TM predicts that Cd substituting for Sn in Pd9Sn2Bi (P4/mmm) (12.5% Cd) has a density of states within about 0.4 eV of the Fermi level of 0.328 states/eV per atom. DFT-HSE06 predicts that a neutral Sn vacancy (site 3 of 3) in Ba2AgZn3Sn4 (P-4m2) (30-atom cell) has a density of states within about 0.4 eV of the Fermi level of 0.327 states/eV per atom.